Computed values

As measured, TaC (phase not stated) has a mean surface energy of 1.29 J/m² (1373 K). At the PBE level, the rock-salt TaC (110) surface in Fm-3m, No. 225 (7.9 Å film) (remark: doubtful: it includes the strain energy of another functional's geometry) shows a surface energy of 3.31 J/m2.
According to r2SCAN, the Ge3C (11-20) surface in R3m, No. 160 (5.4 Å film) (remark: doubtful: it includes the strain energy of another functional's geometry) has a surface energy of 0.84 J/m2.
At the LDA level, the WC-type MoN (11-20) surface in P-6m2, No. 187 (8.5 Å film) (remark: doubtful: it includes the strain energy of another functional's geometry) shows a surface energy of 2.57 J/m2.
According to PBEsol, the (100) surface of ScAlPAs in Pmn21 (8.2 Å film) (remark: doubtful: the cells may differ in a second way, such as a distortion that only some of them made, so their differences needn't come from the stated change) has a surface energy of 0.45 J/m2.